Computed values

* Co2Ge2HfZn (P-3m1, No. 164): LDA density of states within about 0.2 eV of the Fermi level 0.702 states/eV per atom
* 1T-Se2Sn (P-3m1, No. 164): evGW0@PBEsol theoretical band gap 1.18 eV; vs experiment: band gap 1.0 eV (CdI2 type (C6), indirect)
* NaRhS2 (R-3m, No. 166): TASK mean electron effective mass 0.50 m_e
* AlBP2 (Pmn21, No. 31), uniaxial strain ∥ [100]: +2.25%, transverse dimensions constant: LC-ωPBE theoretical smallest direct gap 5.976 eV
* Cd3ZnO4 (Pm), +3.6% shear strain between [001] and [010]: optB88-vdW energy relative to the unstrained cell 1.130 meV/atom, shear stress 0.666 GPa
* MgPd2Zn3 (P6/mmm): HSEsol (remark: without LO-TO splitting) highest zone-center phonon frequency 288 cm-1
* HfSiTi (P4/nmm, No. 129), uniaxial strain ∥ [110]: +2.4%, transverse dimensions constant: HSE06 lowest optical phonon at the zone centre (negative if imaginary) 103.0 cm⁻¹
* AuTiZn2 (F-43m, No. 216): PET-MAD-S 1.6 (machine-learned potential) lowest optical phonon at the zone centre (negative if imaginary) 115.5 cm⁻¹